Computed values

formula	space group	case	theory	volume [Å³ per atom]
orthorhombic AgCuPd6Ca8	Fmm2	(100) biaxial strain, ε = -4.5%	CHGNet 0.3.0 (machine-learned potential)	23.6